First-principles data

[DFT-r2SCAN] Ba₂La₃Si₃O₁₂F (P6₃/m): cV(298 K) = 0.396 J/(g K)
[HSE06 + spin-orbit coupling] Zn₄Te₃Se (P4̄3m): undoped electrical conductivity over relaxation time at 900 K = 5.8e-05 ×10¹⁸ per Ω m s